First-principles data

PBEsol+D3(BJ) gives Hg5Se4Te (I-4m2) an atomic volume of 29.1 Å³ per atom.
MACE-MPA-0 (machine-learned potential) gives NaLuZr₂O₆ (Fm-3m) an atomic volume of 14.1 Å³ per atom.